Calculated properties

Formula  Space group  Functional  Mean distance d$_{avg}$ of the 6 nearest atoms from the Zr site [angstrom]
Pt$_{2}$SnZrS$_{8}$  C2/m, no. 12  r2SCAN  2.577